crystal & space group & system & functional & remark & result & observed \\
\hline
ScFeSi & No. 129 & - & r2SCAN & - & ΔE$_{f}$ -0.55 eV/atom & - \\
Ba$_{2}$Rh$_{3}$IrSn$_{4}$ & No. 115 & - & r2SCAN & - & density of states within about 0.4 eV of the Fermi energy 0.598 states/eV per atom & - \\
LaCuO$_{3}$ & No. 14 & (100) surface, d$_{slab}$ = 12.8 Å & PBEsol & - & conduction band minimum below the vacuum level 3.33 eV & - \\
PtSe2Br2 & - & neutral Se-on-Br antisite in a sheet, 20-atom cell, from the pure elements & HSE06 & - & defect formation enthalpy ΔH$_{f}$ 1.38 eV & - \\
Sc$_{3}$ZrSb$_{2}$ & No. 115 & neutral antisite scandium on the zirconium sublattice, pure-element reservoirs, 24-atom supercell & MACE-MPA-0 (machine-learned potential) & - & defect formation enthalpy ΔH$_{f}$ -0.11 eV & - \\
ScHfTaO6 & P42nm & (100) surface, 4.8 Å film & HSE06 & - & conduction band minimum below the vacuum level 3.21 eV & - \\
Sb$_{2}$SSe$_{2}$ & No. 166 & 2D slab, 1L nanosheet & LDA & - & ΔE$_{f}$ -0.28 eV/atom & - \\
La$_{2}$Ru$_{3}$Ni & No. 166 & - & N12 & - & computed band gap 0.00 eV & - \\
Mg$_{3}$Y$_{3}$CuZnAl & No. 174 & neutral antisite aluminum on the magnesium sublattice, 27-atom supercell & r2SCAN & - & density of states within about 0.4 eV of the Fermi energy 0.604 states/eV per atom & - \\
AgNCO & R-3 & - & HSE06 & - & cell parameter a 16.11 Å; unit-cell parameter c 5.762 Å & a = 15.427, c = 5.726 Å (trigonal, single crystal, X-ray diffraction) \\
CsGdMnSe3 & Cmcm & Sb substituting for Se (next to 2 Mn), 1 in 18 & r2SCAN & not the ground state & total magnetization of the cell 71 Bohr magnetons; maximum spin magnetic moment on a single atom 7.071 Bohr magnetons & - \\
Rh2In3 & - & (0001) film, about 11 Å thick, with Al for the outermost In & PBEsol & - & computed band gap 0.00 eV & - \\
niobium oxydibromide & No. 5 & 2D slab, 2-layer slab & r2SCAN+D3(BJ) & - & computed band gap 1.12 eV & - \\
ordered Hf$_{0.6}$Zr$_{0.4}$S$_{0.4}$Se$_{1.6}$ & - & phosphorus substituting for selenium (site 4 of 8) in a sheet, with 6.25% phosphorus & r2SCAN & - & thickness d from the bottommost to the topmost atom 3.251 Å; average bond length at the dopant site (3 nearest neighbors) 2.546 Å; per-atom area change ΔA/A$_{0}$ -0.969 % & - \\
Ba2DySbS6 & Fm-3m & - & PBEsol & - & cell volume per atom 25.6 Å^3/atom & - \\
Al$_{7}$P$_{3}$As$_{4}$ & No. 160 & cadmium substituting for aluminum (site 2 of 7), on 1 of 21 sublattice sites & r2SCAN+D3(BJ) & doubtful & substitutional energy 1.95 eV & - \\